{"compound": "KAuCl2", "space_group": "P63/mmc", "system": "(11-20) surface, 7.4 Å film", "method": "hybrid DFT (HSE06)", "electron affinity [eV]": 1.82}